First-principles data

1. Co at the coincidence interface of Cu(111) with Si-terminated 3C-SiC(111), substituting on the most open Cu site, one solute atom per 0.72 nm², matched at 13:9 surface cells, rotated by 13.9°, SiC strained by -1.4% and -1.4%: r²SCAN (remark: not checked against measurements; an idealized interface, with no sites tried inside the SiC) segregation energy from a substitutional site in bulk Cu (negative if bound) -0.07 eV
2. SiO2 on a Si(111) substrate (model #2), Si dangling bond (backed by three Si, a centre of the Pb family) near the interface, 1.1 angstroms inside the silicon from interface 2: r²SCAN (remark: one site in one model; the same calculation in HSE06 failed its lab check) effective correlation energy U (charge 0) 0.86 eV
3. Mo(110) + 3.6 Cl nm⁻² (terrace), etch step *MoOCl3 + *Cl → MoOCl4(g) (the Mo is an adatom, and takes Cl from the terrace), A = 1.12 nm² per surface cell: r²SCAN+rVV10 (remark: not checked against measurements) reaction energy (to the separated products) 7.35 eV, reaction energy (to the adsorbed product in its lowest form found) 0.55 eV, desorption energy of the gaseous product (from its lowest adsorbed form found) 6.80 eV
4. 3C-SiC (F-43m, No. 216), point defect Ru_C, neutral charge state: HSE06 (partly with r²SCAN force constants) + T-matrix and Boltzmann transport (remark: the same calculation in r2SCAN missed its lab check; may not be converged in the phonon mesh; rough, as it's largely extrapolated to long waves; from a small supercell, whose images affect the defect strongly) lattice thermal conductivity at 300 K (1e21 defects/cm³) 60.0 W/(m K)
5. a free-standing (011) film of 6 cation layers cut from polar orthorhombic (Pca21) Hf0.5Zr0.5O2, polar axis c, Hf and Zr in alternate planes, 1×2 cell, with 1 × (O²⁻ added on the positive face and O²⁻ taken off on the negative face) per 75 Å² cell: HSE06 on r²SCAN+rVV10 geometries (remark: not checked against measurements) surface energy (mean of both faces) 1.50 J/m², energy relative to the bulk monoclinic (P21/c) phase 652.0 meV per cation, energy of the crystal that it was cut from relative to the bulk monoclinic (P21/c) phase 66.5 meV per cation, energy change from the bare film (per pair of charges put on the faces, negative if favorable) -2.081 eV, vacuum level at the polarization's positive face minus that at its negative face 0.31 eV, change in ionisation energy from the bare film (from the bulk band edge, mean of both faces) -0.67 eV
6. electron-impact ion-pair formation from gas-phase Zr(SH) giving Zr⁺ + SH⁻: CCSD(T)//ωB97X-D3(BJ) (remark: not checked against measurements; a ground state's spin is unsure; an atom's spin-orbit lowering may be too small; the neutral has a lower form) thermochemical threshold energy at 0 K 7.69 eV
7. the gas-phase reaction WO(NH2)4 → WO(NH2)3 + NH2: ωB97M(2)//PBE0-D3(BJ) (remark: not checked against measurements) bond dissociation enthalpy at 298 K 298.0 kJ/mol
8. (001)-(2×1) surface of Si, clean away from the reaction site, reaction SiH2* → Si* + H2(g) (elimination from an adsorbed fragment; the group's H leaves with one of its own H atoms) bridging neighbouring atoms of two dimers in one row (Si and Si), lateral cell area of 2.36 nm²: transition-state theory on RPBE//r²SCAN+rVV10 (remark: not checked against measurements; the reference surface relaxed to a lower form) log10 of the rate constant of crossing the barrier in s⁻¹ (400 °C) 0.3, log10 of the rate constant of crossing the barrier in s⁻¹ (600 °C) 3.4, log10 of the rate constant of crossing the barrier in s⁻¹ (800 °C) 5.3, log10 of the rate constant of crossing the barrier in s⁻¹ (1000 °C) 6.6
9. reaction Ru(chd)(CO)3* → Ru(cyclo[CH2CHCHCHCHCH])(CO)3* + H* on Ru(0001) precovered with 7.5 H per nm², 1.59 nm² cell, chd: 1,3-cyclohexadiene: optB88-vdW//rev-vdW-DF2 (remark: the same calculation in rev-vdW-DF2 missed its lab check on clean surfaces' barriers) activation barrier from the adsorbed reactant 0.66 eV, energy of the transition state relative to the gas-phase reactant -2.58 eV, energy of the transition state less that on the clean surface, both relative to the gas 0.28 eV
10. gas-phase reaction WF5(OEt) → WF5 + OEt: ωB97M(2)//PBE0-D3(BJ) (remark: not checked against measurements) bond dissociation enthalpy at 298 K 388.8 kJ/mol
11. TiSi2(010) surface (Fddd, No. 70), C54 structure, axes b < a < c, 16.7 Å slab, relaxed in the 1×1 cell, cut between atomic planes 1.20 Å apart, with Ti and Si outermost on both sides, for the outermost Ti atom: r²SCAN outward displacement from the bulk site -0.04 Å, lateral displacement from the bulk site 0.00 Å, Bader charge 1.15 e, shortest Ti-Si distance 2.444 Å
12. elementary step AlHI2* → AlI2* + H* at the Al/Sc-terminated (111) surface of Al3Sc: rev-vdW-DF2 (remark: this method puts whole depositions too far uphill) reaction energy (each species adsorbed separately) -0.15 eV
13. the coincidence interface of Ru(0001) with Ta-terminated WC-type TaN(0001), matched at 16:13 surface cells, rotated by 13.9°, TaN strained by 2.2% and 2.2%: r²SCAN (remark: an idealized interface) lowest formation energy of an interfacial Ru vacancy (against bulk Ru) 1.40 eV, lowest formation energy of an interfacial Ru interstitial (against bulk Ru) 4.46 eV
14. AlB2-type HfB2 (P6/mmm, No. 191): r²SCAN + Boltzmann transport with electron-phonon scattering (remark: this method missed its lab check) phonon-limited resistivity at 295 K (along a) 4.52 μΩ cm, phonon-limited resistivity at 295 K (along c) 5.52 μΩ cm, phonon-limited resistivity at 295 K (from the conductivity's mean over directions) 4.81 μΩ cm, electron mean free path at 295 K, as ρλ over the phonon-limited resistivity 45.2 nm
15. aq. reaction producing H2O + SiH(SiH3)2(OSiH3) from H2O2 + SiH(SiH3)3, 1 mol dm⁻³ in pure water, undissociated forms, no explicit solvent: LC-ωPBE-D3(BJ)/SMD//B3LYP-D4 (remark: checked against only a few measurements) Gibbs energy of reaction at 25 °C -467.2 kJ/mol
16. Zr-substituted R3m InGaZnO4 (Zn-site fraction 6.25%, dopant density 7.7×10²⁰ cm⁻³), Ga and Zn ordered into separate layers, periodic impurities in the neutral charge state, lattice vectors from r2SCAN before doping, SOC off: LAK on r²SCAN geometries (remark: not checked against measurements) mean energy of the Zr d level in the conduction band (above the valence band edge) 4.82 eV, bottom of the Zr d level in the conduction band (above the valence band edge) 4.65 eV, top of the Zr d level in the conduction band (above the valence band edge) 5.04 eV, filling of the Zr d level in the conduction band 0.0 %, share on Zr of the Zr d level in the conduction band 58 %
17. amorphous In-Ga-Zn-O (In:Ga:Zn = 1:4:1), O atom (bonded to 2 In and 1 Ga; 4.00 Å from the defect) at an O vacancy (charge +2; the missing O was bonded to 1 In and 2 Ga; nearest metals In at 2.2 Å, Ga at 2.7 Å, Ga at 2.8 Å, In at 3.3 Å and Ga at 3.5 Å): HSE06 on r²SCAN geometries (remark: such values missed their lab check; a learned potential made the glass) quadrupole coupling C_Q of ¹⁷O 4.77 MHz
18. amorphous In-Ga-Zn-O (In:Ga:Zn = 10:1:1), In atom (bonded to 6 O at 2.17 to 2.45 Å), defect-free quenched configuration #4: LAK on r²SCAN geometries (remark: such values missed their lab check, which had only other elements; a learned potential made the glass) quadrupole coupling C_Q of ¹¹⁵In -138 MHz
19. one Zn atom on a free-standing trigonal-prismatic (1H) MoS2 monolayer lacking one S atom in the upper face and the S atom directly beneath it: r²SCAN+rVV10 (remark: this method missed its lab check) binding energy (at its deepest site, against the free atom, positive if bound) 0.64 eV, energy relative to the free atom (at the transition state for passing through) 2.19 eV, energy relative to bulk Zn (at its deepest site) 1.05 eV, energy relative to bulk Zn (at the transition state for passing through) 3.87 eV, energy relative to an adatom on the pristine sheet (at its deepest site) -0.45 eV, energy relative to an adatom on the pristine sheet (at the transition state for passing through) 2.38 eV
20. amorphous Al2O3 with 7.2 OH/nm², reaction OH* + pyrrole → NC4H4* + H2O, slab cell with a surface area of 1.11 nm²: r²SCAN+rVV10 (remark: not checked against measurements; one patch of a glass that a learned potential made; other bonds change too; the slab has a lower form) reaction energy (from the separated reactants to the adsorbed products) -0.09 eV, reaction energy (from the separated reactants to the separated products) 1.02 eV, desorption energy of the gaseous product 1.11 eV
21. gaseous In(MeCp)Me2, name: dimethyl(methylcyclopentadienyl)indium: ωB97M-V without VV10//ωB97X-D3(BJ) (remark: not checked against measurements) mean static electronic polarizability 19.8 Å³
22. hydroxylated anatase TiO2(001), with 4.7 terminal OH per nm², after adsorbing 0.8 HF per nm², 1.28 nm² cell: RPBE//r²SCAN+rVV10 (remark: a rebuilt layer, which a real surface needn't reach) shift of the vacuum level from the unmodified surface (against the potential deep in the slab) -0.16 eV
23. HfSiO4 (I41/amd), La on Hf's site, in its lowest form at each charge: HSEsol (remark: not checked against measurements) transition level above valence band (0/-1) 0.48 eV, pressure coefficient of the transition level's height above the valence band (0/-1) -2 meV/GPa, pressure coefficient of the transition level's depth below the conduction band (0/-1) 25 meV/GPa
24. bare (100) face of TiN, C atom (bonded to 2 H and 2 C; 3.2 Å above the adsorbate-free surface's top heavy atom) of intact adsorbed butanal, surface coverage 0.86 nm⁻²: r²SCAN on r²SCAN+rVV10 geometries (remark: the hole is probably overscreened in this small cell) Bader charge of C (with the core hole, counting its charge) -1.04 e, adsorbate's gain of Bader electrons with the core hole (which overstates the charge transfer) 0.47